{"compound": "adsorbed H2 on the rhodium (111) surface already bearing 2.5 methylcyclopentadienyl groups per square nanometer", "system": "1.57 nm² cell", "method": "r2SCAN+rVV10//rev-vdW-DF2", "remark": "the same calculation in rev-vdW-DF2 missed its lab check on clean surfaces; an adsorbed state may be short-lived; only a state on top of the layer, and a chemisorbed one may have been missed; it may split as it lands; the slab's lower magnetic state isn't used", "adsorption energy E_ads (negative = bound) [eV]": -0.06}